- gas-phase dissociative ionization MoCl5(thf) + e⁻ → MoCl5⁺ + C4H8O + 2 e⁻, thf: tetrahydrofuran: B2GP-PLYP-D3(BJ)//ωB97X-D3(BJ) (remark: not checked against measurements) thermochemical reaction threshold ΔE(0 K) 9.85 eV
- CH3OH on Cl/Rh(211) at an Cl precoverage of 5.6 atoms/nm², A = 1.07 nm²: optB88-vdW//rev-vdW-DF2 (remark: the same calculation in rev-vdW-DF2 missed its lab check on clean surfaces) energy of adsorption (negative = exothermic) -0.84 eV, ΔE_ads relative to the clean surface (positive = weaker adsorption) 0.02 eV